{"compound": "Lu2CrO6", "space_group": "I-42m, No. 121", "system": "shear strain of +1.5% between the [110] and [001] directions", "method": "r²SCAN", "wavenumber of the lowest-lying optical phonon at the Brillouin zone centre (negative if imaginary) [cm⁻¹]": 74.57, "direction-averaged optical dielectric constant": 4.293, "mean long-wavelength refractive index": 2.072}
{"compound": "Ta3TeS", "space_group": "Cmcm, No. 63", "method": "rVV10", "mean atomic volume [Å^3/atom]": 22}